| compound | symmetry | method | remark | formation enthalpy [eV/atom] |
|---|---|---|---|---|
| triclinic Al$_{3}$As$_{3}$InSb | P1 | r2SCAN+SOC | doubtful: it includes the strain energy of another functional's geometry | -0.46 |